Simulation summary

At the r2SCAN+rVV10 level, scheelite-type NaBiMo2O8 (I-4, no. 82) shows a net magnetization of 0.00 Bohr magnetons per atom. According to hybrid DFT (HSE06), BaCu2SnS4 (CBTS) (Ama2, no. 40) has a computed band gap of 2.08 eV. Experimentally, BaCu2SnS4 (P31) has a band gap of 1.9 eV. According to DFT (r2SCAN), BaHf12C3N12 (C2/m, no. 12) has a mean atomic volume of 14.2 A^3/atom. At the the study of a defect (r2SCAN+rVV10, against HSE06's band edges) level, interstitial H in CuTaW3Mo3S14 (R3) shows an E_f(defect) at EF = (EV + EC)/2 for the most favorable chemical potentials of 2.00 eV. At the DFT (r2SCAN) level, the (010) surface of MnIrB (Cmcm) (slab: large) shows a N adsorption energy (r2SCAN) of -0.38 eV, an O adsorption energy (r2SCAN) of 0.16 eV and a r2SCAN adsorption energy of N relative to that of O of -0.54 eV. At the r2SCAN+rVV10 level, LiCa3MnMo3O16 (P-4) shows a ΔEf of -2.44 eV atom⁻¹. According to DFT (r2SCAN), NiCuSb2 (Pmma, no. 51) has a net magnetization of 0.00 Bohr magnetons per atom. According to DFT (r2SCAN), Y6AgBi2 (P-62m, no. 189) has a shear modulus of 32 GPa and a modulus of elasticity of 81 GPa.